First-principles data

slab model of the orthorhombic Pca21 HfO2 (100) surface (free-standing, 6 cation layers), polar axis ∥ c, double-sided NH3 adsorption at 2 per 25 Å² per face by one-shot HSE06 on r²SCAN+rVV10 orbitals and geometries (remark: not checked against measurements; it may have no barrier to the lower form; only metastable) → surface energy (mean of both faces, relative to the crystal and free NH3 at 0 K) 0.61 J/m2